{"formula": "gas-phase TS for protolytic formation of VCl3I from VCl4 and HI with release of HCl", "case": "reaction path with 2S+1 = 2", "xc": "ωB97X-D3(BJ)", "breaking vanadium–chlorine bond distance [Å]": 2.35, "MBO of the breaking V–Cl bond": 0.70, "breaking hydrogen–iodine bond distance [Å]": 1.94, "MBO of the breaking H–I bond": 0.41, "bond-forming V···I distance [Å]": 2.77, "V–I Mayer bond order (forming bond)": 0.73}